Calculated properties

| Formula | Symmetry | System | Functional | Distance from the Bi atom to its nearest neighbour, Zn (charge +2) [Å] | Displacement of the Bi atom from the lattice site (charge +2) [Å] | Distance from the Bi atom to its nearest neighbour, Zn (charge +1) [Å] | Displacement of the Bi atom from the lattice site (charge +1) [Å] | Distance from the Bi atom to its nearest neighbour, Zn (charge 0) [Å] | Displacement of the Bi atom from the lattice site (charge 0) [Å] |
|---|---|---|---|---|---|---|---|---|---|
| MgZn7Se8 | F-43m | Bi on Se's site, an ordered alloy, on the 16e site with 4 Zn neighbours at a mean 2.47 Å | HSE06 hybrid DFT | 2.95 | 0.02 | 2.64 | 0.07 | 2.61 | 0.08 |